With r²SCAN, we obtain for Mg3Mo2O8(OH)2 [P21/c] a Mo 4d electron count per atom (filled states) of 3.4, a VBM-referenced center of mass of the occupied Mo 4d partial DOS of -3.58 eV, an O 2p electron count per atom (filled states) of 5.0, a VBM-referenced center of mass of the occupied O 2p partial DOS of -1.87 eV, a H 1s electron count per atom (filled states) of 0.3 and a VBM-referenced center of mass of the occupied H 1s partial DOS of -4.91 eV.